PBE gives HfZrTi2N4 (#119) a lattice parameter a of 4.434 Å and a unit-cell parameter c of 8.843 Å.
Measurements on C (pyrolytic carbon) find a density of 2.2 g/cm³ (pyrolytic carbon, high-temperature CVD). rVV10 predicts that carbon (C) (#166) has a lattice parameter a of 2.470 Å, a unit-cell parameter c of 20.64 Å, a ρ of 2.194 g/cm^3, an average nearest-neighbor distance of 1.426 Å and an average spacing between adjacent layers of 3.441 Å.
PBE+D3(BJ) predicts that a Se substitutional on Cl in CdCl2-type nickel chloride (under -4.5% of biaxial strain in the (0001) plane, 7.14% Se) has a lattice parameter a of 3.293 Å, a unit-cell parameter c of 17.52 Å, an average nearest-neighbor distance at the 3-coordinate dopant site of 2.360 Å and a volume change per atom of -0.496 %.
PBE predicts that K2SbNbO6 (Fm-3m) has a lattice parameter a of 8.039 Å, a ρ of 4.971 g/cm^3, an average nearest-neighbor distance of 2.172 Å and an average distance from K to its 12 nearest neighbors of 2.842 Å.
rev-vdW-DF2 gives a Cr substitutional on W (next to 6 Te) in WSTe (#187) (12.5% Cr) (remark: doubtful) a lattice parameter a of 3.331 Å, a unit-cell parameter c of 13.27 Å, an average nearest-neighbor distance at the 6-coordinate dopant site of 2.633 Å and a volume change per atom of -0.727 %.
PBE+D3(BJ) predicts that W2S3Se (#156) has a lattice parameter a of 3.184 Å and a unit-cell parameter c of 12.29 Å.
PBE predicts that W3MoSi8 (#47) has a lattice parameter a of 3.224 Å, a b of 6.454 Å and a unit-cell parameter c of 7.863 Å.
r²SCAN gives a Sb substitutional on S in beta-Zr2N2S (1 in 8) a lattice parameter a of 3.624 Å, a unit-cell parameter c of 13.10 Å, an average nearest-neighbor distance at the 12-coordinate dopant site of 3.084 Å and a volume change per atom of 2.154 %.
PBEsol gives an As substitutional on Te (site 1 of 2) in Cu4SeTe3 (#187) (1 in 12) a lattice parameter a of 4.083 Å, a unit-cell parameter c of 10.35 Å, an average nearest-neighbor distance at the 6-coordinate dopant site of 2.593 Å and a volume change per atom of -1.479 %.
PBEsol predicts that a Ca substitutional on La in LaRu3Si2 (#191) (1 in 6) (remark: doubtful: the cells may differ in a second way, such as a distortion that only some of them made, so their differences needn't come from the stated change) has a lattice parameter a of 5.636 Å, a unit-cell parameter c of 3.516 Å, an average nearest-neighbor distance at the 20-coordinate dopant site of 3.316 Å and a volume change per atom of -1.190 %.
rVV10 gives GeSb2Se2Te2 (#160) a lattice parameter a of 4.226 Å and a unit-cell parameter c of 40.62 Å.
PBEsol gives a substitutional As dopant (site 2 of 2) in selenium (Se) (#5) (under +2% of biaxial strain in the (11-20) plane, 1 in 24) a lattice parameter a of 7.172 Å, a b of 3.959 Å, a unit-cell parameter c of 5.238 Å, an average nearest-neighbor distance at the 2-coordinate dopant site of 2.528 Å and a volume change per atom of 0.403 %.
PBEsol gives HZO (HfZrO4) (#7) a lattice parameter a of 5.047 Å, a b of 5.027 Å and a unit-cell parameter c of 5.231 Å.
PBEsol gives AgGaSeS (#81) a lattice parameter a of 5.781 Å and a unit-cell parameter c of 10.79 Å.
PBE predicts that K4I3Cl (#221) has a lattice parameter a of 7.010 Å.
In the lab, Ru (P63/mmc) shows a = 2.706 Å (hexagonal, 293 K). r²SCAN predicts that hexagonal close-packed ruthenium has a lattice parameter a of 2.707 Å and a unit-cell parameter c of 4.272 Å.
PBEsol predicts that Hf substituting for Nb in NbSi2 (P3112) (1 in 9) has a lattice parameter a of 4.779 Å, a unit-cell parameter c of 6.596 Å, an average nearest-neighbor distance at the 10-coordinate dopant site of 2.728 Å and a volume change per atom of 1.016 %.
rVV10 gives GeIn3SbSe7 (#156) a lattice parameter a of 4.078 Å and a unit-cell parameter c of 22.05 Å.
PBE predicts that Cd5Se4Te (#22) has a lattice parameter a of 6.294 Å, a b of 6.296 Å, a unit-cell parameter c of 31.33 Å, a ρ of 5.380 g/cm^3, an average nearest-neighbor distance of 2.709 Å and an average distance from Te to its 4 nearest neighbors of 2.830 Å.
PBEsol gives a substitutional P dopant in silicon (Si) (#166) (under -2% of biaxial strain in the (111) plane, 3.12% P) a lattice parameter a of 3.766 Å, a unit-cell parameter c of 9.498 Å, an average nearest-neighbor distance at the 4-coordinate dopant site of 2.313 Å and a volume change per atom of -0.075 %.
PBEsol gives an As substitutional on Se (site 1 of 4) in a sheet of Sn2GeS2Se4 (25% As) a lattice parameter a of 3.754 Å, a b of 18.65 Å, a separation of the outermost nuclei along the surface normal of 4.079 Å, an average nearest-neighbor distance at the 3-coordinate dopant site of 2.502 Å and a relative change in area per atom of -0.073 %.
PBEsol predicts that Zn2SSe (#160) has a lattice parameter a of 3.887 Å, a unit-cell parameter c of 19.07 Å, a ρ of 4.828 g/cm^3, an average nearest-neighbor distance of 2.350 Å and a minimum interatomic distance of 2.317 Å.
PBE+D3(BJ) predicts that HfSnS2Se2 (P2/m) has a lattice parameter a of 5.913 Å, a b of 3.702 Å, a unit-cell parameter c of 6.466 Å, a ρ of 6.095 g/cm^3, an average nearest-neighbor distance of 2.602 Å and a β (conventional cell) of 91.77 deg.
PBEsol predicts that GaAl (#12) has a lattice parameter a of 9.669 Å, a b of 2.932 Å and a unit-cell parameter c of 4.821 Å.